{"formula": "Cd-doped SiGe (F-43m, 3.7×10²⁰ cm⁻³, 1.56% of Si sites substituted)", "case": "ordered alloy, neutral dopants in a periodic supercell, undoped r2SCAN lattice parameters, without SOC", "xc": "r²SCAN", "remark": "not checked against measurements; its carriers are neither clearly free nor bound", "energy of the conduction valley at L relative to the band edge (undoped host) [eV]": 0.421, "change on doping in the energy of the conduction valley at L relative to the band edge [eV]": -0.007}
{"formula": "O-doped GaP (F-43m, 3.9×10²⁰ cm⁻³, 1.56% of P sites substituted)", "case": "periodically repeated neutral dopants, lattice constants fixed at the undoped r2SCAN values, no SOC", "xc": "r²SCAN", "remark": "not checked against measurements", "energy of the conduction valley at L relative to the band edge (undoped host) [eV]": 0.184, "change on doping in the energy of the conduction valley at L relative to the band edge [eV]": 0.001, "energy of the conduction valley at Γ relative to the band edge (undoped host) [eV]": 0.486, "change on doping in the energy of the conduction valley at Γ relative to the band edge [eV]": 0.042}
{"formula": "C-doped AlSb (F-43m, 5.4×10²⁰ cm⁻³, 3.12% of Al sites substituted)", "case": "periodic dopant array, charge state q = 0, cell fixed to the undoped r2SCAN+rVV10 lattice, no SOC", "xc": "LAK on r2SCAN geometries", "remark": "not checked against measurements", "energy of the conduction valley at L relative to the band edge (undoped host) [eV]": 0.216, "change on doping in the energy of the conduction valley at L relative to the band edge [eV]": 0.021, "energy of the conduction valley at Γ relative to the band edge (undoped host) [eV]": 0.705, "change on doping in the energy of the conduction valley at Γ relative to the band edge [eV]": -0.065}
{"formula": "Be-doped GaSb (F-43m, 2.7×10²⁰ cm⁻³, 1.56% of Ga sites substituted)", "case": "periodic dopant array, charge state q = 0, cell fixed to the undoped r2SCAN+rVV10 lattice, no SOC", "xc": "r²SCAN", "remark": "not checked against measurements", "energy of the conduction valley at L relative to the band edge (undoped host) [eV]": 0.194, "change on doping in the energy of the conduction valley at L relative to the band edge [eV]": -0.015, "energy of the conduction valley at 0.81 of the way from Γ to X relative to the band edge (undoped host) [eV]": 0.558, "change on doping in the energy of the conduction valley at 0.81 of the way from Γ to X relative to the band edge [eV]": -0.020}
{"formula": "Bi-doped GaSb (F-43m, 5.5×10²⁰ cm⁻³, 3.12% of Sb sites substituted)", "case": "periodic dopant array, charge state q = 0, cell fixed to the undoped r2SCAN+rVV10 lattice, no SOC", "xc": "LAK on r2SCAN geometries", "remark": "not checked against measurements", "energy of the conduction valley at L relative to the band edge (undoped host) [eV]": 0.126, "change on doping in the energy of the conduction valley at L relative to the band edge [eV]": 0.022, "energy of the conduction valley at 0.81 of the way from Γ to X relative to the band edge (undoped host) [eV]": 0.455, "change on doping in the energy of the conduction valley at 0.81 of the way from Γ to X relative to the band edge [eV]": 0.041}
{"formula": "In-doped GaP (F-43m, 7.7×10²⁰ cm⁻³, 3.12% of Ga sites substituted)", "case": "periodically repeated neutral dopants, lattice constants fixed at the undoped r2SCAN values, no SOC", "xc": "LAK on r2SCAN geometries", "remark": "not checked against measurements", "energy of the conduction valley at L relative to the band edge (undoped host) [eV]": 0.230, "change on doping in the energy of the conduction valley at L relative to the band edge [eV]": -0.008, "energy of the conduction valley at Γ relative to the band edge (undoped host) [eV]": 0.665}
{"formula": "GaP (F-43m) with Zn on 6.25% of the Ga sites (1.5×10²¹ cm⁻³)", "case": "periodic array of neutral dopants, at the undoped r2SCAN lattice, no spin-orbit coupling", "xc": "LAK on r2SCAN geometries", "remark": "not checked against measurements", "energy of the conduction valley at L relative to the band edge (undoped host) [eV]": 0.234, "change on doping in the energy of the conduction valley at L relative to the band edge [eV]": -0.025, "energy of the conduction valley at Γ relative to the band edge (undoped host) [eV]": 0.657, "change on doping in the energy of the conduction valley at Γ relative to the band edge [eV]": -0.017}
{"formula": "heavily vanadium-doped SiGe (F-43m, 1.5×10²¹ dopant atoms/cm³ on 6.25% of the germanium sites)", "case": "ordered alloy, neutral dopants in a periodic supercell, undoped r2SCAN lattice parameters, without SOC", "xc": "LAK on r2SCAN geometries", "remark": "not checked against measurements", "energy of the conduction valley at L relative to the band edge (undoped host) [eV]": 0.450}
{"formula": "O-substituted AlSb (F-43m, Sb-site dopant fraction 6.25%, dopant concentration 1.1×10²¹ cm⁻³)", "case": "dopants neutral and periodically arranged, cell fixed at undoped r2SCAN+rVV10, Wyckoff site symmetry 3m, no SOC", "xc": "LAK on r2SCAN geometries", "remark": "not checked against measurements", "energy of the conduction valley at L relative to the band edge (undoped host) [eV]": 0.216, "energy of the conduction valley at Γ relative to the band edge (undoped host) [eV]": 0.705}